Simulation summary

[r²SCAN+rVV10] clean Cu(111), reaction [C5HF6O2]* + HfCl4 → Cl* + [C5HF6O2]HfCl3* at a full inhibitor layer of hexafluoroacetylacetone (enol) (bound by Hhfac → C5HO2F6* + ½ H2; 2.7 per nm²), 1.48 nm² supercell: QTAIM charge of the reacting Cu atom at the transition state = 0.14 e, QTAIM charge of the reacting O atom at the transition state = -1.24 e, QTAIM charge of the reacting Hf atom at the transition state = 2.51 e, QTAIM charge of the reacting Cl atom at the transition state = -0.56 e